DFT results

compound & system & method & remark & segregation energy from the film's middle (negative if favorable) [eV per Y] \\
\hline
free-standing ZrO$_{2}$ slab (parent phase: polar orthorhombic Pca21, orientation: (100), cation layers: 6) & polar axis along c, 1×2 supercell, clean surfaces, 2 Y substituting for Zr in the outermost cation layer, 1 O vacancy, both per 51 Å² supercell & r2SCAN+rVV10 & this method missed its lab check; the doped film is only metastable; the doped film is only metastable with the dopants in the middle & -0.419 \\
a free-standing (-111) film of 6 cation layers cut from monoclinic (P21/c) Hf0.5Zr0.5O2 & Hf and Zr in alternate planes, bare, doped with 2 Y for Hf and 1 O vacancy per 44 Å² cell, dopants in the outermost cation layer & LDA on r2SCAN+rVV10 geometries & the same calculation in r2SCAN+rVV10 missed its lab check & -1.073 \\